Computed values

| crystal | symmetry | case | method | result | measured |
|---|---|---|---|---|---|
| 1T-TiSe<sub>2</sub> | - | -1.2% uniaxial strain along [1-100] | r²SCAN+D3(BJ) | lattice constant a 3.505 Å; lattice constant c 6.058 Å; density 5.263 g/cm³; mean distance to the nearest neighbour 2.535 Å; shortest distance from Ti to its first shell of neighbours 2.535 Å; longest distance from Ti to its first shell of neighbours 2.545 Å | unstrained TiSe2 (1T, P-3m1): a = 3.54, c = 6.01 Å; unstrained TiSe2 (hexagonal, P-3m1): density 5.26 g/cm³ |
| AgCuO<sub>2</sub> | Pmmm, no. 47 | - | GGA-PBEsol | lattice constant a 2.838 Å; lattice constant b 3.327 Å; lattice constant c 5.311 Å; density 6.736 g/cm³; mean distance to the nearest neighbour 1.958 Å | - |
| Sn4SSe3 | R-3m | - | r2SCAN meta-GGA | lattice constant a 4.220 Å; lattice constant c 41.30 Å; density 5.819 g/cm³; mean distance to the nearest neighbour 2.973 Å; shortest distance from Sn to its first shell of neighbours 2.925 Å; longest distance from Sn to its first shell of neighbours 3.003 Å | - |
| GeClBr | C2/m, no. 12 | at 4 GPa | r²SCAN+rVV10 | lattice constant a 11.33 Å; lattice constant b 3.784 Å; lattice constant c 6.944 Å; density 4.270 g/cm³; mean distance to the nearest neighbour 2.508 Å; shortest distance from Br to its first shell of neighbours 2.678 Å | - |